First-principles data

Formula & System & Theory & Remark & Result \\
\hline
transition state in the aqueous cleavage of the In-N bond of [In(OH)3-NH2]⁻ (a cluster model of InN in an alkali) by OH⁻ & 3 further explicit waters, etchant at 1 mol/L, hydrolysis; at this point: In-N breaks & B3LYP-D4/C-PCM & continuum solvation is poor at so high a charge & In-N distance (bond to the leaving group) 3.251 Å; magnitude of the imaginary frequency 95 cm-1 \\
intermediate in the aqueous cleavage of the In-N bond of [In(OH)3-NH2]⁻ (a cluster model of InN in an alkali) by H3PO4 & 3 further explicit waters, etchant at 1 mol/L, a path on which the metal first binds the new group; at this point: with the bond whole and a new group other than water on the metal & B3LYP-D4/C-PCM & - & In-N distance (bond to the leaving group) 2.269 Å \\
transition state in the aqueous cleavage of the In-N bond of In(OH)2(H2O)-NH2 (a cluster model of InN) by OH⁻ & 3 further explicit waters, etchant at 1 mol/L, hydrolysis; at this point: In-N breaks & B3LYP-D4/C-PCM & - & In-N distance (bond to the leaving group) 3.156 Å; magnitude of the imaginary frequency 117 cm-1 \\
second transition state for In–N bond cleavage in InCl$_{2}$(H$_{2}$O)-NH$_{2}$ (InN cluster model) by HCl in aqueous solution & 3 further explicit waters, etchant at 1 mol/L, its parts already together, a path on which the metal first binds the new group; at this point: In-N breaks & B3LYP-D4/C-PCM & - & In-N distance (bond to the leaving group) 3.030 Å; magnitude of the imaginary frequency 139 cm-1 \\